First-principles data

crystal & system & functional & remark & result \\
\hline
amorphous InGaZnO4 & Ga atom (bonded to 4 O; 3.63 Å from the defect) at an O vacancy holding one H (charge -1; as H on metal; the missing O was bonded to 1 In and 2 Ga; nearest metals Ga at 1.5 Å, Zn at 1.6 Å, Zn at 2.3 Å, Ga at 2.5 Å and Ga at 3.0 Å) & r2SCAN & such values missed their lab check; a learned potential made the glass; metals trap two of the electrons, and in HSE06 such forms are almost never as stable as charge +1 & C_Q(⁷¹Ga) 16.2 MHz; quadrupole asymmetry parameter η 0.57 \\
C2H4* → CH2CH* + H* on Ni(111) & - & harmonic transition-state theory on rev-vdW-DF2 & this method missed its lab check on barriers & log10 of the forward rate constant in s⁻¹ at 200 °C 7.9; log10 of the forward rate constant in s⁻¹ at 300 °C 8.8; log10 of the forward rate constant in s⁻¹ at 400 °C 9.5; 300 °C reverse rate constant per site at unit coverages, log10(k/s⁻¹) 8.3; log10 of the reactive sticking probability at 300 °C 0.0 \\